NaClF2 (R-3m), (10-10) facet, 5.4 Å film | DFT-HSE06 | electron affinity: 3.72 eV
Sb4STe5 (Cm), sheet, 2 layers | HSEsol (remark: doubtful) | electron affinity: 4.20 eV
NiBi2F8, Hf substituting for Bi in a sheet, 1 in 6 | r2SCAN+rVV10 (remark: not the ground state) | electron affinity: 4.20 eV
KMnCl3 (P4/mbm), (100) facet, 3.4 Å film | DFT-HSE06 (remark: not the ground state) | electron affinity: 2.45 eV
In2GaP2Sb (Cm), (010) facet, 8.4 Å film | r2SCAN+SOC | electron affinity: 3.81 eV
CuAsO2 (P-1), sheet, 2 layers | rVV10 | electron affinity: 3.17 eV
SrTiO3 (P2_1/m), (010) facet, 5.8 Å film | DFT-HSE06 | electron affinity: 1.19 eV; vs measured: SrTiO3 (perovskite, Pm-3m): electron affinity = 4.1 eV
FeF2 (C2/m), (110) surface, 9.2 Å film | WC (remark: not the ground state) | electron affinity: 4.41 eV
AgF3 (Pnma), (001) facet, 8.4 Å film | DFT-HSE06 (remark: doubtful) | electron affinity: 8.93 eV
ordered AuBr0.5I0.5 (P4_2cm), ultrathin sheet, 2 layers | TASK (remark: doubtful) | electron affinity: 2.52 eV
ordered GeS0.5Se0.5 (P2_1/c), ultrathin sheet, 1 layer | DFT (LDA) | electron affinity: 3.68 eV
Li3NbO4 (I4/mmm), (100) facet, 10.2 Å film | DFT-r2SCAN | electron affinity: 4.54 eV
BiSb3S2Te4 (Pm), ultrathin sheet, 2 layers | HSEsol (remark: doubtful) | electron affinity: 4.29 eV
BaCaZnBi2 (Cmc2_1), (100) facet, 4.8 Å film | DFT (LDA) | electron affinity: 1.92 eV
Sr3AsSb (Pmmn), (100) facet, 7.1 Å film | DFT-HSE06 | electron affinity: 3.48 eV
SrSn2Se3, film with its surfaces parallel to the (010) planes, about 11 Å thick (on the ordered crystal's own axes), with S for the outermost Se | mTASK | electron affinity: 2.25 eV